Computed values

formula, case, functional, remark, result
(CH₃)₂NNH₂* → CH₃N(CH₂)NH₂* + H* on Ru(0001) precovered with 5.9 CH₃/nm², A = 1.02 nm², rev-vdW-DF2, this method missed its lab check on clean surfaces' barriers, "reaction barrier measured from the adsorbed reactant 0.48 eV; transition-state destabilization relative to the clean surface, both energies referenced to the gas (positive = less stable) 0.82 eV"
reaction RhCp(CO)2* → Rh(CO)2* + (Cp)* on Rh(100), -, r2SCAN+rVV10//rev-vdW-DF2, "the same calculation in rev-vdW-DF2 missed its lab check; an adsorbate's ring lies on the surface, and has nearly left its metal", reaction barrier measured from the adsorbed reactant 0.31 eV
reaction Ir(cod)(Cp)* → Ir(cyclo[CCH2CH2CHCHCH2CH2CH])(Cp)* + H* on Ir(111) precovered with 7.4 O per nm², "1.61 nm² cell, cod: 1,5-cyclooctadiene", RPBE//rev-vdW-DF2, "the barrier may be too high, as the path starts above the reactants' lowest state; the reactant is unbound in this method, so this means little", reaction barrier measured from the adsorbed reactant 1.84 eV
breakdown of Al(CH₃)₂Cl₂ already adsorbed on Al/Ru-terminated RuAl(110) into Al(CH₃)Cl₂* and CH₃*, -, optB88-vdW//rev-vdW-DF2, the same calculation in rev-vdW-DF2 missed its lab check; a bond is so stretched that an adsorbate may be little more than its pieces; further bonds break past the saddle, reaction barrier measured from the adsorbed reactant 0.05 eV